First-principles data

At the OFR2 level, TiSiP (P4/nmm, No. 129) (+0.5% axial strain in the [110] direction) shows a density of states N(E) averaged over approximately E_F ± 0.2 eV of 0.354 states/eV per atom. At the HSE06 level, Sc4RuFe (I422) (at 4 GPa) shows an elastic modulus C33 of 217.1 GPa, an elastic modulus C44 of 6.88 GPa, a Poisson's ratio (Voigt–Reuss–Hill average) of 0.386, a longitudinal wave speed c_L in a polycrystal of 5.405 km s⁻¹, a S-wave velocity of the polycrystalline material of 2.333 km s⁻¹ and a Debye temperature derived from elastic moduli of 296.9 K. According to PBEsol, Mn3Fe2Ni2 (Imm2) (at 20 GPa) (remark: doubtful) has a longest Ni–X distance (X = first-shell neighbor) of 2.421 Å and a ΔV/V_0 of -8.592 %. At the HSE06 level, Cs6TeSO8F2 (F-43m, No. 216) (under biaxial strain of -1.5% in the (111) plane) shows a theoretical direct gap E_g,dir of 4.193 eV, a total energy per atom referenced to zero strain of 1.822 meV per atom and a mean biaxial stress (tension positive) of -0.660 GPa. According to PET-OMat-S (machine-learned potential), FeCoPtNi (Pmmm) (+0.5% uniaxial strain along [010]) has a total energy per atom referenced to zero strain of 0.146 meV per atom and a uniaxial stress (+ tensile, − compressive) of 0.726 GPa. At the r²SCAN level, SC16 gallium(III) arsenide (under biaxial strain of +1.6% in the (001) plane) shows a calculated density of 5.564 g cm⁻³, a mean nearest-neighbour (NN) spacing of 2.421 Å, a shortest bond length from Ga to its first coordination sphere of 2.421 Å, a longest Ga–X distance (X = first-shell neighbor) of 2.547 Å and a strain perpendicular to the (001) plane of -0.819 %. Experimentally, unstrained GaAs (zincblende, F-43m) has a density of 5.32 g/cm³ (300 K). At the PBEsol+DMFT level, MgZrPdZn (F-43m, No. 216) shows a largest long-lived d-shell local moment in the paramagnetic state of 0.015 μB, an instantaneous d-shell moment (maximum over sites) of 0.710 μB and a quasiparticle mass renormalization of 1.004. According to r²SCAN, SrNbF6 (Fm-3m, No. 225) (-1.2% axial strain in the [110] direction) has a spectral reflectance at 589 nm of 2.752 %, an index of refraction at 589 nm of 1.398, an imaginary refractive index (589 nm) of 0.002, an index of refraction at 193 nm of 1.727 and an imaginary refractive index (193 nm) of 0.005.